Ga2Se2S (Cc, monoclinic) | DFT (r2SCAN) | square root of the per-axis mean-square displacement (MSD) of Ga at 298 K: 0.107 angstrom | square root of the per-axis mean-square displacement (MSD) of Se at 298 K: 0.116 angstrom | square root of the per-axis mean-square displacement (MSD) of S at 298 K: 0.105 angstrom
bismuth trioxide (Bi2O3) (P-421c, tetragonal) | DFT (r2SCAN) | square root of the per-axis mean-square displacement (MSD) of Bi at 298 K: 0.095 angstrom | square root of the per-axis mean-square displacement (MSD) of O at 298 K: 0.123 angstrom
AgScP2S6 (P-31c, trigonal) | r2SCAN+rVV10 | square root of the per-axis mean-square displacement (MSD) of Ag at 298 K: 0.244 angstrom | square root of the per-axis mean-square displacement (MSD) of Sc at 298 K: 0.107 angstrom | square root of the per-axis mean-square displacement (MSD) of P at 298 K: 0.099 angstrom | square root of the per-axis mean-square displacement (MSD) of S at 298 K: 0.117 angstrom
Ba3CoSn2O9 (P-3m1, trigonal) | r2SCAN+U | square root of the per-axis mean-square displacement (MSD) of Ba at 298 K: 0.076 angstrom | square root of the per-axis mean-square displacement (MSD) of Co at 298 K: 0.076 angstrom | square root of the per-axis mean-square displacement (MSD) of Sn at 298 K: 0.053 angstrom | square root of the per-axis mean-square displacement (MSD) of O at 298 K: 0.087 angstrom
NbFeAs (Pnma, orthorhombic) | DFT (r2SCAN) | square root of the per-axis mean-square displacement (MSD) of Nb at 298 K: 0.073 angstrom | square root of the per-axis mean-square displacement (MSD) of Fe at 298 K: 0.080 angstrom | square root of the per-axis mean-square displacement (MSD) of As at 298 K: 0.071 angstrom
YPd2Sn (Fm-3m, cubic) | DFT (r2SCAN) | square root of the per-axis mean-square displacement (MSD) of Y at 298 K: 0.114 angstrom | square root of the per-axis mean-square displacement (MSD) of Pd at 298 K: 0.162 angstrom | square root of the per-axis mean-square displacement (MSD) of Sn at 298 K: 0.099 angstrom
FeGeF6 (P-1, triclinic) | r2SCAN+U | square root of the per-axis mean-square displacement (MSD) of Fe at 298 K: 0.094 angstrom | square root of the per-axis mean-square displacement (MSD) of Ge at 298 K: 0.086 angstrom | square root of the per-axis mean-square displacement (MSD) of F at 298 K: 0.121 angstrom
NbNiP (Pnma, orthorhombic) | DFT (r2SCAN) | square root of the per-axis mean-square displacement (MSD) of Nb at 298 K: 0.058 angstrom | square root of the per-axis mean-square displacement (MSD) of Ni at 298 K: 0.069 angstrom | square root of the per-axis mean-square displacement (MSD) of P at 298 K: 0.062 angstrom